Computed values

DFT-HSE06 gives trigonal Ba2SrCd6N6 (No. 162) a calculated band gap of 0.6 eV.

DFT-r2SCAN gives LaIr2Si2 (Fmmm) a lattice constant a of 5.845 Å, a lattice constant b of 5.843 Å, a lattice constant c of 10.34 Å, a density of 10.90 g/cm³, a mean distance to the nearest neighbour of 2.575 Å and a mean distance from La to its 16 nearest neighbours of 3.261 Å.

DFT-r2SCAN gives hexagonal BaPtZn (No. 194) a formation energy of -0.7 eV/atom.

DFT-HSE06 gives a (110) slab of orthorhombic BaPtPdAl2 (No. 67) (t_film = 4.5 Å) (remark: doubtful) a density of states within about 0.2 eV of the Fermi level of 0.430 states/eV per atom.

PET-OMat-S (machine-learned potential) predicts that Cu8In (I4/mmm) (remark: without LO-TO splitting) has a highest zone-center phonon frequency of 217 cm-1.

PET-OMat-S (machine-learned potential) gives tetragonal CaRuCoSi2 (No. 119) a shear modulus (Hill average) of 71.03 GPa, a Young's modulus (Hill average) of 176.2 GPa, an elastic constant C11 of 212.2 GPa, an elastic constant C12 of 79.03 GPa, an elastic constant C13 of 69.78 GPa and an elastic constant C33 of 165.1 GPa.

DFT-r2SCAN gives tetragonal RhPd2In4 (No. 139) a lattice constant a of 6.374 Å and a lattice constant c of 6.575 Å.

SCAN gives IrWO4 (I41md) a calculated band gap of 0.0 eV.

DFT-r2SCAN predicts that cubic Ag6SbAsO8 (No. 195) has a density of 6.731 g/cm³, a mean distance to the nearest neighbour of 2.009 Å, a lattice constant a of 6.213 Å and a mean distance from As to its 4 nearest neighbours of 1.715 Å.

DFT-PBEsol gives neutral interstitial O (O_i) in tetragonal Rh5GaS8 (No. 119) (supercell of 28 atoms) a density of states within about 0.4 eV of the Fermi level of 0.480 states/eV per atom.

DFT-HSE06 predicts that Ru3Co2 (P-3m1) has a density of states within about 0.2 eV of the Fermi level of 0.554 states/eV per atom, a spin polarisation near the Fermi level of -17.67 % and a largest spin moment on one atom of 2.121 μB.

HSE12s predicts that SrCa5Ag6 (P2/m) has a density of states within about 0.4 eV of the Fermi level of 0.598 states/eV per atom.